Computed values

compound & space group & system & theory & result \\
\hline
FeCo4Pt & P6/mmm & - & LDA+SOC & density of states within about 0.2 eV of the Fermi level 0.898 states/eV per atom; largest spin moment on one atom 2.533 μB; largest orbital moment on one atom, in size 0.077 μB \\
Ta$_{2}$Mo$_{5}$ & R$\bar{3}$m & -2% biaxial strain in the (10-10) plane & PBEsol & density of states within about 0.2 eV of the Fermi level 0.462 states/eV per atom; energy relative to the unstrained cell 17.24 meV/atom; mean in-plane stress, positive in tension -8.593 GPa \\